First-principles data

We ran r²SCAN on SiO2 in P3121 (α-quartz structure, in tension along [10-10], other stresses relaxed) and found that its bond distance r_Si–O (bond with the largest elongation, ε_tensile = 0%) is 1.617 angstrom, its bond distance r_Si–O (bond with the largest elongation, ε_tensile = 1%) is 1.617 angstrom, its bond distance r_Si–O (bond with the largest elongation, ε_tensile = 2.5%) is 1.617 angstrom, its bond distance r_Si–O (bond with the largest elongation, ε_tensile = 5%) is 1.617 angstrom, its bond distance r_Si–O (bond with the largest elongation, ε_tensile = 7.5%) is 1.620 angstrom and its bond distance r_Si–O (bond with the largest elongation, ε_tensile = 8.8%) is 1.622 angstrom.